{"compound": "reaction Zr(N(CH3)2)2* → Zr(CH3NCH2)(N(CH3)2)* + H* on Si-terminated ZrSi2(021) (axes c < a < b)", "method": "harmonic transition-state theory on rev-vdW-DF2", "remark": "this method missed its lab check on barriers; the barrier may be too low, as DFT didn't follow the whole path", "200 °C forward rate constant, log10(k/s⁻¹)": 3.3, "300 °C forward rate constant, log10(k/s⁻¹)": 4.9, "400 °C forward rate constant, log10(k/s⁻¹)": 6.1, "log₁₀(k_−1/s⁻¹), reverse step, per site with θ = 1 for each reacting adsorbate, T = 300 °C": 2.1}
{"compound": "SrCu2Ge2", "space_group": "I4/mmm", "system": "r2SCAN structure", "method": "PBEsol + Boltzmann transport with a constant mean free path", "remark": "the same calculation in r2SCAN missed its lab check", "nH(295 K) from the magnitude of the mean Hall coefficient [×10²² cm⁻³]": 8.62, "Hall mobility μH at 295 K per nanometer of mean free path [cm²/Vs]": 0.559}
{"compound": "a free-standing (001) film of 6 cation layers cut from polar orthorhombic (Pca21) HfO2", "system": "polar axis c, 1×2 cell, with 2 × (OH⁻ added on the positive face and H⁺ added on the negative face), doped with 1 Be for Hf and 1 O vacancy per 52 Å² cell, dopants in the middle layers", "method": "r²SCAN+rVV10", "remark": "not checked against measurements; the doped film is only metastable; sensitive to the arrangement of H; the k-mesh can miss a band edge", "ionization potential of the positively poled surface [eV]": 6.86, "IP (P⁻ surface) [eV]": 5.28, "electron affinity of the positive polar surface [eV]": 3.26, "electron affinity of the negative polar surface [eV]": 1.69, "calculated E_gap (counting any surface states) [eV]": 3.60}
{"compound": "corundum (Al2O3)", "system": "C substitutional on Al neighboring the O self-interstitial, charge +1, C1 symmetry, local vibrational mode: the highest of 4, mainly a stretch of O-C", "method": "r2SCAN", "KE(defect C)/KE(mode)": 0.73, "normalized kinetic energy distribution (KED) weight in the mode for a neighboring O atom 1.38 Å away from the defect's C": 0.14, "normalized kinetic energy distribution (KED) weight in the mode for a neighboring O atom 1.42 Å away from the defect's C": 0.02, "angle of the mode eigenvector to the crystallographic c axis at the defect's carbon atom [degrees]": 70}